{"formula": "CaCu2O2", "sg": "I41/amd, no. 141", "xc": "r2SCAN+U+rVV10", "elastic shear modulus [GPa]": 35, "Young's modulus [GPa]": 95}
{"formula": "KPt2S3", "sg": "R-3m, no. 166", "xc": "r2SCAN+rVV10", "elastic shear modulus [GPa]": 19, "Young's modulus [GPa]": 50}
{"formula": "Fe3Co4Al", "sg": "Im-3m, no. 229", "xc": "r²SCAN", "elastic shear modulus [GPa]": 121, "Young's modulus [GPa]": 302}
{"formula": "ordered Ga0.5Al0.5Sb", "sg": "R3m, no. 160", "xc": "r²SCAN", "elastic shear modulus [GPa]": 33, "Young's modulus [GPa]": 83}
{"formula": "Tb2FeCo3", "sg": "R-3m, no. 166", "xc": "r²SCAN", "elastic shear modulus [GPa]": 35, "Young's modulus [GPa]": 96}
{"formula": "ZrFe6Ga6", "sg": "Immm, no. 71", "xc": "r²SCAN", "elastic shear modulus [GPa]": 77, "Young's modulus [GPa]": 195}
{"formula": "HfRu3Ga2", "sg": "P-3m1, no. 164", "xc": "r²SCAN", "elastic shear modulus [GPa]": 102, "Young's modulus [GPa]": 265}
{"formula": "V3Zn", "sg": "Cmmm", "xc": "r²SCAN", "elastic shear modulus [GPa]": 47, "Young's modulus [GPa]": 126}
{"formula": "CoAl6Ge2", "sg": "P-62m, no. 189", "xc": "r²SCAN", "elastic shear modulus [GPa]": 57, "Young's modulus [GPa]": 142}
{"formula": "ZnIn4P4S", "sg": "R3m, no. 160", "xc": "r2SCAN+rVV10", "elastic shear modulus [GPa]": 33, "Young's modulus [GPa]": 85}
{"formula": "Ba2Cu2Cd2S5", "sg": "C2/m, no. 12", "xc": "r2SCAN+rVV10", "elastic shear modulus [GPa]": 25, "Young's modulus [GPa]": 65}
{"formula": "Sc4S", "sg": "R-3m, no. 166", "xc": "r²SCAN", "elastic shear modulus [GPa]": 36, "Young's modulus [GPa]": 92}
{"formula": "alpha-Ta5Si3", "sg": "I4/mcm", "xc": "r²SCAN", "elastic shear modulus [GPa]": 124, "Young's modulus [GPa]": 315}
{"formula": "Ba5(BO3)3Cl", "sg": "C2221, no. 20", "xc": "r²SCAN", "elastic shear modulus [GPa]": 24, "Young's modulus [GPa]": 64}
{"formula": "Fe2Ni2Ga", "sg": "R-3m, no. 166", "xc": "r²SCAN", "elastic shear modulus [GPa]": 56, "Young's modulus [GPa]": 153}
{"formula": "zircon-type ScVO4", "sg": "I41/amd", "xc": "r2SCAN+U", "elastic shear modulus [GPa]": 47, "Young's modulus [GPa]": 129}
{"formula": "SrCaCuGe3", "sg": "Fmmm, no. 69", "xc": "r2SCAN+rVV10", "elastic shear modulus [GPa]": 47, "Young's modulus [GPa]": 114}
{"formula": "Ag2Ga2Te3Se", "sg": "C2, no. 5", "xc": "r2SCAN+rVV10", "elastic shear modulus [GPa]": 17, "Young's modulus [GPa]": 46}
{"formula": "FeW7(P2O7)8", "sg": "P-1", "xc": "r2SCAN+U", "elastic shear modulus [GPa]": 46, "Young's modulus [GPa]": 109}
{"formula": "Li3MgAg6", "sg": "P21/m, no. 11", "xc": "r²SCAN", "elastic shear modulus [GPa]": 17, "Young's modulus [GPa]": 46}
{"formula": "Sc2TaN3", "sg": "Pnma, no. 62", "xc": "r2SCAN+rVV10", "elastic shear modulus [GPa]": 191, "Young's modulus [GPa]": 463}
{"formula": "La3Mg4Si4", "sg": "Immm", "xc": "r²SCAN", "elastic shear modulus [GPa]": 46, "Young's modulus [GPa]": 112}
{"formula": "PbSi7N10", "sg": "Pc, no. 7", "xc": "r²SCAN", "elastic shear modulus [GPa]": 105, "Young's modulus [GPa]": 261}
{"formula": "NiCuAl", "sg": "P3m1", "xc": "r²SCAN", "elastic shear modulus [GPa]": 49, "Young's modulus [GPa]": 134}
{"formula": "Os2Al3", "sg": "I4/mmm, no. 139", "xc": "r²SCAN", "elastic shear modulus [GPa]": 131, "Young's modulus [GPa]": 328}
{"formula": "SrCaYRuO6", "sg": "P21, no. 4", "xc": "r²SCAN", "elastic shear modulus [GPa]": 73, "Young's modulus [GPa]": 188}
{"formula": "Sr2CaTeO6", "sg": "P21/c", "xc": "r²SCAN", "elastic shear modulus [GPa]": 65, "Young's modulus [GPa]": 165}
{"formula": "DyPd2Sn", "sg": "Fm-3m", "xc": "r²SCAN", "elastic shear modulus [GPa]": 23, "Young's modulus [GPa]": 66}
{"formula": "Pd21Pb2P6", "sg": "Fm-3m, no. 225", "xc": "r²SCAN", "elastic shear modulus [GPa]": 39, "Young's modulus [GPa]": 110}
{"formula": "Cu3Ga3Te4Se2", "sg": "C2, no. 5", "xc": "r²SCAN", "elastic shear modulus [GPa]": 29, "Young's modulus [GPa]": 75}
{"formula": "Hf4MnBi2", "sg": "I4/mcm", "xc": "r2SCAN+rVV10", "elastic shear modulus [GPa]": 55, "Young's modulus [GPa]": 135}
{"formula": "Tl2TeS4", "sg": "C2/m, no. 12", "xc": "r2SCAN+rVV10", "elastic shear modulus [GPa]": 12, "Young's modulus [GPa]": 32}